Relaxed structures from a DFT study of a regular Si atom (as a self-trapping site) near the interface of SiO2 on the polar faces of 4H-SiC (model 3)

They can include metastable forms and reference structures, such as a clean host or a free molecule. Learned potentials proposed many of the starting structures, and made any amorphous part.

A periodic cell (C182H16O124Si238, charge -1, net moment 1 μB), relaxed in HSE06:
560
Lattice="10.6704 11.089 0 -11.524 11.089 0 -0.2774 0.1456 26.3739" pbc="T T T"
C 4.122 4.499 0.61
C 3.287 7.492 0.635
C 3.679 15.577 0.621
C 2.846 18.562 0.592
C -0.969 3.017 0.735
C -5.593 9.636 0.688
C 5.508 9.658 0.699
C -3.498 11.873 0.684
C 7.605 11.886 0.675
C -6.498 12.613 0.706
C 4.596 12.616 0.72
C -1.398 14.101 0.741
C -4.39 14.854 0.68
C 6.694 14.85 0.697
C 0.035 0.055 0.751
C 1.955 2.184 0.751
C 1.158 5.225 0.754
C -1.803 5.969 0.792
C -4.792 6.704 0.774
C 6.315 6.717 0.773
C 0.337 8.174 0.8
C -2.586 8.977 0.816
C 8.512 8.977 0.827
C -8.688 10.41 0.832
C 2.407 10.416 0.843
C -0.394 11.144 0.758
C 1.524 13.272 0.763
C 0.721 16.308 0.758
C -2.23 17.057 0.804
C -0.095 19.261 0.8
Si -7.812 13.843 1.239
Si -1.327 1.269 1.281
Si 0.726 3.501 1.343
Si -2.255 4.245 1.324
Si 2.869 5.742 1.281
Si -6.091 7.934 1.312
Si 5.019 7.951 1.324
Si -6.913 10.882 1.284
Si 4.182 10.889 1.3
Si -1.758 12.352 1.284
Si -4.79 13.116 1.314
Si 6.305 13.116 1.325
Si 3.28 13.838 1.257
Si -2.678 15.332 1.329
Si -5.676 16.074 1.306
Si 5.409 16.068 1.317
Si 2.432 16.825 1.279
Si -0.105 6.458 1.371
Si -3.073 7.203 1.351
Si 2.028 8.664 1.391
Si -0.87 9.445 1.411
Si -3.925 10.177 1.373
Si 7.178 10.189 1.372
Si 0.294 14.586 1.352
Si -0.535 17.545 1.379
Si -3.494 18.295 1.363
Si 1.602 19.744 1.374
Si -1.296 20.536 1.415
Si -9.9 11.634 1.623
Si 1.193 11.634 1.632
C 0.746 3.5 3.232
C -2.246 4.238 3.217
C 2.886 5.731 3.186
C -3.084 7.215 3.233
C -6.092 7.939 3.205
C 5.014 7.946 3.212
C -3.933 10.16 3.243
C 7.169 10.166 3.244
C -6.93 10.886 3.198
C 4.166 10.89 3.209
C -1.797 12.365 3.205
C 9.303 12.366 3.203
C -4.798 13.111 3.201
C 6.299 13.11 3.209
C 3.292 13.849 3.179
C -7.803 13.851 3.164
C 0.317 14.588 3.24
C -2.671 15.326 3.22
C -5.665 16.071 3.195
C 5.426 16.068 3.204
C 2.454 16.819 3.187
C -3.507 18.306 3.243
C -0.099 6.46 3.253
C 2.039 8.67 3.271
C -0.922 9.426 3.286
C -0.525 17.55 3.259
C 1.613 19.754 3.261
C -1.346 20.517 3.29
C -9.91 11.632 3.412
C 1.184 11.633 3.42
Si 2.458 4.002 3.829
Si -3.525 5.475 3.839
Si 4.585 6.218 3.834
Si -5.225 11.386 3.846
Si -3.087 13.599 3.838
Si 8.012 13.599 3.84
Si -6.089 14.346 3.818
Si 5.007 14.344 3.828
Si 2.029 15.091 3.837
Si -3.948 16.565 3.841
Si 4.153 17.303 3.839
Si 0.311 1.794 3.907
Si -0.534 4.737 3.86
Si 1.609 6.945 3.873
Si -1.374 7.697 3.879
Si -4.377 8.43 3.85
Si 6.726 8.436 3.857
Si -7.356 9.169 3.864
Si 3.743 9.171 3.869
Si -2.22 10.652 3.874
Si 8.881 10.655 3.877
Si 5.874 11.387 3.854
Si -8.18 12.137 3.884
Si 2.915 12.137 3.895
Si -0.119 12.883 3.912
Si -0.961 15.827 3.866
Si 1.183 18.034 3.876
Si -1.797 18.788 3.886
Si 0.342 20.976 3.947
Si 0.764 9.887 3.95
C 2.463 4 5.728
C -0.525 4.74 5.75
C -3.521 5.475 5.732
C 4.589 6.219 5.726
C -4.378 8.428 5.74
C 6.725 8.432 5.745
C -5.224 11.383 5.737
C 5.876 11.384 5.743
C -3.087 13.603 5.733
C 8.011 13.601 5.735
C -6.081 14.346 5.714
C 5.016 14.344 5.724
C 2.035 15.091 5.737
C -3.944 16.567 5.732
C 4.159 17.306 5.732
C 0.321 1.788 5.783
C 1.611 6.952 5.759
C -1.379 7.697 5.765
C -7.358 9.173 5.756
C 3.741 9.176 5.758
C 0.759 9.903 5.818
C -2.23 10.649 5.762
C 8.871 10.649 5.766
C -8.194 12.134 5.767
C 2.902 12.135 5.776
C -0.107 12.879 5.787
C -0.951 15.831 5.756
C 1.186 18.042 5.766
C -1.801 18.787 5.772
C 0.336 20.991 5.819
Si -4.8 13.112 6.345
Si -5.655 16.074 6.344
Si 0.759 3.514 6.38
Si -2.233 4.243 6.354
Si 2.889 5.722 6.368
Si -0.096 6.466 6.382
Si -3.09 7.201 6.364
Si -6.084 7.936 6.372
Si 5.017 7.938 6.369
Si 2.041 8.671 6.406
Si -0.955 9.416 6.409
Si -3.942 10.149 6.368
Si 7.16 10.151 6.374
Si -6.925 10.894 6.381
Si 4.174 10.895 6.385
Si -9.911 11.643 6.404
Si 1.183 11.644 6.405
Si -1.812 12.374 6.382
Si 9.288 12.375 6.385
Si 6.299 13.111 6.352
Si -7.781 13.862 6.363
Si 3.315 13.864 6.373
Si 0.331 14.605 6.388
Si -2.659 15.334 6.356
Si 5.439 16.072 6.351
Si 2.461 16.811 6.38
Si -0.52 17.556 6.391
Si -3.513 18.291 6.368
Si 1.616 19.76 6.413
Si -1.378 20.506 6.415
C -2.224 4.247 8.231
C -3.084 7.204 8.243
C -4.8 13.108 8.223
C 6.298 13.108 8.232
C -7.787 13.859 8.238
C -2.648 15.339 8.233
C -5.655 16.076 8.223
C 5.437 16.074 8.234
C -3.505 18.294 8.247
C 0.764 3.513 8.263
C 2.887 5.725 8.25
C -0.09 6.477 8.265
C -6.087 7.934 8.258
C 5.015 7.936 8.25
C 2.038 8.678 8.287
C -0.952 9.422 8.294
C -3.94 10.14 8.251
C 7.162 10.143 8.258
C -6.934 10.891 8.26
C 4.167 10.894 8.261
C -9.916 11.644 8.295
C 1.18 11.646 8.293
C -1.806 12.37 8.253
C 9.293 12.37 8.257
C 3.309 13.863 8.25
C 0.338 14.605 8.273
C 2.458 16.815 8.267
C -0.513 17.567 8.278
C 1.611 19.766 8.3
C -1.375 20.512 8.303
Si -3.937 3.754 8.834
Si -4.364 14.842 8.826
Si -0.105 0.061 8.934
Si 2.044 2.285 8.913
Si -0.947 3.005 8.872
Si 4.16 4.488 8.869
Si 1.183 5.241 8.896
Si -1.797 5.979 8.87
Si -4.787 6.713 8.864
Si 6.312 6.714 8.859
Si 3.311 7.442 8.909
Si 0.332 8.198 8.934
Si -2.652 8.915 8.914
Si -5.651 9.657 8.882
Si 5.449 9.659 8.882
Si -8.638 10.405 8.919
Si 2.46 10.404 8.91
Si -0.533 11.148 8.926
Si -3.513 11.87 8.855
Si 7.587 11.873 8.865
Si -6.517 12.625 8.863
Si 4.58 12.627 8.872
Si 1.617 13.373 8.919
Si -1.375 14.093 8.871
Si 3.728 15.579 8.89
Si 0.756 16.33 8.914
Si -2.221 17.07 8.878
Si 2.881 18.529 8.925
Si -0.095 19.288 8.949
Si -3.077 20.006 8.921
C -0.944 2.995 10.747
C -3.932 3.757 10.694
C -1.78 5.984 10.745
C -4.779 6.716 10.738
C -3.518 11.857 10.722
C 7.583 11.862 10.735
C -6.524 12.621 10.739
C -1.372 14.082 10.746
C -4.357 14.844 10.685
C -7.368 15.574 10.747
C -5.202 17.807 10.73
C -0.111 0.071 10.843
C 1.18 5.246 10.78
C 3.303 7.439 10.803
C 0.339 8.215 10.841
C -2.641 8.905 10.821
C -5.654 9.649 10.763
C 5.446 9.654 10.761
C -8.642 10.413 10.813
C 2.457 10.412 10.795
C -0.539 11.157 10.829
C 4.57 12.628 10.751
C -9.474 13.383 10.815
C 1.621 13.382 10.822
C 3.718 15.58 10.78
C 0.751 16.335 10.809
C -2.202 17.075 10.759
C 2.871 18.526 10.832
C -3.065 19.997 10.83
C -0.089 19.304 10.866
Si -2.211 4.251 11.304
Si -5.221 4.988 11.3
Si -4.798 13.11 11.268
Si 6.298 13.114 11.279
Si -2.641 15.338 11.3
Si -5.647 16.077 11.286
Si 0.744 3.528 11.398
Si 2.883 5.702 11.432
Si -0.085 6.482 11.437
Si -3.07 7.158 11.425
Si -6.073 7.919 11.386
Si 5.023 7.92 11.376
Si -3.94 10.138 11.377
Si 7.156 10.141 11.384
Si -6.922 10.895 11.387
Si 4.171 10.894 11.384
Si -9.917 11.663 11.444
Si 1.182 11.651 11.431
Si -1.855 12.382 11.418
Si 9.247 12.39 11.436
Si -7.753 13.87 11.448
Si 0.314 14.608 11.406
Si -3.5 18.25 11.429
Si -9.047 8.705 11.496
Si 2.053 8.701 11.475
Si -0.944 9.438 11.5
Si 3.336 13.869 11.471
Si 2.445 16.795 11.476
Si -0.512 17.572 11.461
Si -1.374 20.534 11.517
C -2.18 4.263 13.124
C -5.24 4.994 13.112
C -4.802 13.089 13.075
C 6.293 13.092 13.086
C -2.613 15.351 13.118
C -5.662 16.084 13.097
C 5.029 7.885 13.242
C -3.954 10.112 13.248
C 0.72 3.544 13.269
C 2.883 5.675 13.335
C -0.062 6.499 13.325
C -3.066 7.11 13.343
C -6.068 7.885 13.258
C 7.142 10.116 13.254
C -6.901 10.89 13.27
C 4.189 10.889 13.261
C -9.919 11.705 13.328
C 1.179 11.685 13.309
C -1.913 12.395 13.339
C 0.283 14.616 13.283
C -3.495 18.202 13.348
C -9.016 8.739 13.433
C 2.083 8.73 13.39
C -0.941 9.466 13.448
C 9.194 12.406 13.368
C -7.712 13.874 13.409
C 2.436 16.775 13.434
C -0.488 17.587 13.377
C 3.37 13.874 13.451
C -1.369 20.563 13.475
Si 4.62 6.141 13.837
Si -4.35 8.352 13.825
Si 6.735 8.353 13.83
Si -5.191 11.428 13.762
Si 5.894 11.426 13.761
Si -0.188 12.89 13.827
Si -3.24 13.751 13.842
Si 0.245 1.843 13.863
Si -2.811 2.669 13.852
Si -0.569 4.792 13.88
Si -3.553 5.271 13.864
Si 3.849 9.159 13.943
Si -8.156 12.129 13.91
Si 2.931 12.11 13.918
Si -5.871 14.4 13.858
Si 5.227 14.397 13.88
Si -1.011 15.859 13.88
Si -3.99 16.36 13.859
Si 4.207 17.231 13.858
Si 2.42 3.945 13.977
Si 1.666 6.977 13.986
Si -1.367 7.685 13.984
Si -7.236 9.17 13.959
Si 0.809 9.988 14.043
Si -2.313 10.662 13.979
Si 8.775 10.674 13.998
Si 1.961 15.008 14.035
Si 1.22 18.1 14.035
Si -1.813 18.783 14.004
Si -10.294 10.021 14.07
C -3.931 3.742 15.089
C -4.363 14.826 15.078
O 4.816 5.921 15.441
O -4.382 8.241 15.449
O 6.705 8.237 15.449
O -5.054 11.649 15.377
O 6.014 11.646 15.374
O -0.353 12.977 15.435
O 0.1 2.012 15.473
O -0.861 4.883 15.505
H -1.384 7.662 15.462
O -8.091 11.933 15.531
O 2.979 11.91 15.538
O -1.32 15.936 15.509
O 4.418 17.015 15.47
H -1.832 18.75 15.485
O 2.165 3.658 15.598
O 1.85 7.035 15.555
O -6.857 9.137 15.588
O 4.245 9.159 15.559
O -2.629 10.671 15.612
O 8.447 10.684 15.629
O -10.109 10.3 15.713
O 0.983 10.254 15.683
O 1.615 14.73 15.664
O 1.326 18.304 15.673
H -3.916 3.74 16.173
H -4.373 14.826 16.163
Si -3.971 11.09 16.438
Si 7.087 11.087 16.442
Si 1.097 2.784 16.495
Si -5.532 8.73 16.474
Si 5.536 8.714 16.47
Si 0.575 13.742 16.505
Si 1.941 11.238 16.587
Si -9.147 11.317 16.589
Si 4.589 6.037 17.039
Si -0.47 5.107 17.073
Si -1.022 15.983 17.096
Si 4.276 17.127 17.066
Si 1.418 17.863 17.228
Si 1.911 7.088 17.315
O -4.785 9.937 17.255
O 6.29 9.923 17.253
O 1.257 12.536 17.312
O -9.8 12.627 17.304
O 0.455 6.335 17.384
O 0.257 3.711 17.501
O 3.075 5.898 17.464
O -5.867 7.517 17.487
O 5.192 7.5 17.465
O -3.59 12.255 17.469
O 7.436 12.275 17.46
O -0.433 14.529 17.497
O 0.152 16.968 17.497
O 2.739 16.995 17.485
O -6.111 15.93 17.749
O 2.649 10.511 17.826
O -8.442 10.575 17.827
O 5.041 15.925 17.803
O -2.213 16.593 18.017
O -1.724 5.477 18.051
O 1.366 18.95 18.425
Si -3.943 12.76 18.94
O -4.544 14.253 18.919
O 1.926 7.425 19.041
Si 7.128 12.72 18.958
O 6.557 14.229 19.031
Si -5.857 15.175 19.14
Si 5.248 15.16 19.212
Si 2.518 10.478 19.439
Si -8.566 10.55 19.439
Si -1.945 17.368 19.443
O -1.046 18.736 19.442
Si -1.498 6.262 19.473
O -0.672 7.661 19.585
O -7.09 14.232 19.6
O 3.989 14.227 19.621
O 6.066 11.723 19.68
O -5.005 11.773 19.679
Si 0.454 19.305 19.729
O 8.528 12.634 19.768
O -2.565 12.749 19.793
O -2.999 6.63 19.946
O -7.305 9.636 19.916
O 3.813 9.625 19.925
O -9.976 9.825 19.855
O 1.119 9.764 19.866
Si 0.85 8.139 19.96
O -3.4 17.784 19.996
O -8.524 12.037 20.099
O 2.574 11.99 20.072
O -5.184 5.194 20.349
O -5.559 16.266 20.294
O -0.759 5.169 20.44
O -1.163 16.266 20.357
O -5.269 7.855 20.493
O 5.782 7.806 20.589
Si -4.372 6.534 20.758
Si 3.373 13.226 20.751
Si -7.714 13.285 20.759
Si -4.801 17.6 20.78
Si -6.351 8.938 21.02
Si 4.689 8.904 21.069
O 0.912 18.701 21.175
Si 5.809 11.639 21.288
Si -5.273 11.694 21.284
Si 8.596 12.697 21.373
Si -2.513 12.811 21.398
O 1.073 7.779 21.547
O -5.535 10.159 21.726
O -6.532 12.627 21.656
O 4.564 12.595 21.653
O -1.667 3.082 21.819
O 5.537 10.119 21.764
O 2.476 14.117 21.759
O -8.594 14.204 21.751
Si -1.192 15.596 21.822
Si -0.784 4.424 21.86
O -2.154 14.305 21.855
O -7.311 8.136 22.035
O 9.658 11.648 21.983
O -1.43 11.793 22.02
O -3.958 12.336 21.98
O 7.142 12.265 21.969
O 2.661 5.771 22.148
O 3.671 8.179 22.085
O 2.354 16.776 22.089
O -3.999 6.391 22.331
O -4.432 17.374 22.349
Si 2.031 18.353 22.294
Si 2.335 7.337 22.432
O 0.251 15.227 22.414
O 0.664 4.095 22.477
Si 2.259 4.286 22.636
Si 1.851 15.329 22.613
O -1.864 16.684 22.791
O -1.542 5.379 22.897
O -2.37 9.686 23.279
O -2.706 20.632 23.287
Si -2.899 6.002 23.435
Si 9.504 11.002 23.443
Si -3.289 17.031 23.422
Si -1.61 11.103 23.459
O 1.606 18.656 23.868
O 1.982 7.608 24.024
O -11.223 11.053 24.117
O -0.14 11.069 24.127
O 2.716 4.211 24.21
O -2.384 7.302 24.226
O 2.244 15.272 24.203
O -2.979 18.301 24.347
Si -3.015 8.744 24.422
Si -3.467 19.804 24.446
O 6.452 8.711 24.527
O 8.565 11.828 24.453
O -2.509 11.962 24.486
O -3.704 15.89 24.462
O -3.529 5.068 24.567
O -4.616 8.583 24.559
O -6.234 15.272 24.614
O -7.11 9.061 24.695
O 3.958 9.131 24.734
O -5.118 11.052 24.678
O 5.894 11.188 24.712
O -4.492 13.47 24.695
O 6.85 13.586 24.671
O 4.786 15.076 24.658
O 4.091 6.431 24.795
O 3.661 17.442 24.771
Si 3.917 4.846 25.114
Si -7.911 7.688 25.054
Si 3.186 7.748 25.125
Si 3.461 15.862 25.12
Si -5.695 9.634 25.211
Si 5.372 9.729 25.216
Si -3.95 12.065 25.209
Si 7.162 12.106 25.194
Si -4.773 14.948 25.2
Si 6.294 14.972 25.223
Si -10.703 11.49 25.571
Si 0.39 11.495 25.58
O 1.364 1.969 25.726
O 0.935 13.063 25.737
O -2.535 9.409 25.807
O 8.575 9.373 25.818
O -9.356 10.557 25.799
O 1.737 10.564 25.81
H -1.213 3.185 26.012
H 0.832 5.366 26.03
H -6.765 12.742 25.982
H 4.321 12.746 25.997
H -1.639 14.271 26.018
H 0.391 16.446 26.035
H -2.049 6.136 26.076
H -5.05 6.844 26.055
H 6.054 6.875 26.053
H 0.068 8.332 26.077
H -2.481 17.224 26.089
H -0.376 19.417 26.078
